## Zn replacing Si at the coincidence-lattice interface between Si-terminated CoSi2(111) and Ta-terminated TaN(0001) in the WC structure, most energetically favourable site, 1 impurity atom per 0.86 nm², cell matching 7:12, misorientation 10.9°, strain on TaN -2.2%/-2.2%
r2SCAN results
remark: an idealized interface, with no sites tried inside the TaN
smallest Zn-Co spacing around the Zn solute: 2.40 Å
smallest Zn-Si spacing around the Zn solute: 2.57 Å
atoms-in-molecules (AIM) charge of the Zn solute atom: 0.34 e
zinc solute atomic volume from Voronoi analysis: 14.2 Å3